clean TiN(100), Se atom (bonded to 2 H, and to Ti of the surface) of intact adsorbed H2Se, coverage 0.86 per nm²
functional: RPBE ΔSCF on r2SCAN+rVV10 geometries
remark: its lab check passed, but had no case like this; its calibration, in a metal, may not carry over
Se 3d5/2 BE (vs. E_F, one-point calibration to experiment): 56.61 eV